Nb₄V₃Mo₄ in No. 12
functional: r2SCAN
closest Mo–Mo contact distance: 2.66 Å
dNN(Nb–V): 2.68 Å
dNN(V–Mo): 2.68 Å
dNN(Nb–Mo): 2.69 Å

La₃CoCu₂ in No. 62
functional: r2SCAN
dNN(Co–Cu): 2.51 Å
dNN(La–Co): 2.86 Å
dNN(La–Cu): 2.88 Å

Hg3BeTe4 in I-42m
functional: r²SCAN+rVV10
dNN(Be–Te): 2.45 Å
dNN(Hg–Te): 2.81 Å

WMoAl₂ in No. 99
functional: r2SCAN
dNN(W–Mo): 2.66 Å
closest Al–Al contact distance: 2.72 Å

FrNa4I5 in C2/m
functional: r²SCAN+rVV10
dNN(Na–I): 3.11 Å
dNN(Fr–I): 3.79 Å

Ca2NiRhSi2 in P-4m2
functional: r2SCAN
dNN(Ni–Si): 2.39 Å
dNN(Rh–Si): 2.39 Å
dNN(Ca–Ni): 3.04 Å

Hf₂NbMn₃ in No. 38
functional: r2SCAN
closest Mn–Mn contact distance: 2.53 Å
dNN(Nb–Mn): 2.56 Å
dNN(Hf–Mn): 2.98 Å

C₁₆H₁₁ClN₂O₄ in No. 2
functional: r²SCAN+rVV10
dNN(H–O): 1.04 Å
dNN(C–H): 1.08 Å
dNN(C–O): 1.22 Å
dNN(O–N): 1.23 Å
dNN(C–N): 1.32 Å
closest C–C contact distance: 1.37 Å